Compound & Space group & Case & Functional & Volume per atom [Å³ per atom] \\
\hline
AuAg9InSn & P4mm & -2% uniaxial strain along [001] & PET-OMAD-S (machine-learned potential) & 17.4 \\